Computed values

Cs2LiYSb2 [P4_2/nmc] by HSE -> calculated bandgap 2.0 eV
SrLuNi3Si5 [Ima2] by GGA-PBE -> E_form -0.6 eV per atom
Sr2Ni5O12 [C2/m] by r²SCAN+rVV10 -> density 4.86 g/cc, E_coh per atom 4.77 eV per atom
CsTiF4 [Pmna], transition: Néel by r²SCAN+U fit to orders -> θ_CW (fit to energies of magnetic configurations) -73 K, magnon bandwidth from energy mapping 37 meV, spin-wave velocity v_sw from exchange constants fitted to different magnetic orders 16.0 km/s
SmBi3 [Pm-3m], compare: mixture by LDA (remark: 4f levels left out) -> LDA equilibrium volume 28.57 Å³/atom, E_form calculated within the LDA -0.463 eV per atom
AgI [F-43m] by r²SCAN+rVV10 -> density 5.63 g/cc, energy relative to the most stable decomposition products 22 meV/atom, E_coh per atom 2.56 eV per atom [experiment: density = 5.68 g/cm³ (γ, 298 K); AgI (phase not stated): cohesive energy = 109 kcal/mol (four-coordinate structure)]
Bi4Te3Se3 [Pmn21] by r²SCAN+rVV10 -> atomic volume 32 Å³/atom
Ti2Cu3 [P4/nmm] by GGA-PBE -> largest atomic magnetic moment 0.31 μ_B, magnetization 0.00 T, modulus of the electron spin polarization P(E_F) 0.0 %, E(lowest non-FM order) − E(FM) -3 meV per magnetic atom
Na5Sc3Mo2Te10 [C2/m] by r²SCAN -> density 5.03 g/cc, energy relative to the most stable decomposition products 59 meV/atom, E_coh per atom 3.61 eV per atom
BaSrAsI [P-3m1] by r²SCAN -> r2SCAN electronic dielectric constant 5.31
NaMnPt2O6 [Cmmm] by r²SCAN -> atomic volume 11 Å³/atom
Ba2Cr(BO3)2 [C2/m] by r²SCAN -> density 4.84 g/cc, energy relative to the most stable decomposition products 25 meV/atom, E_coh per atom 6.16 eV per atom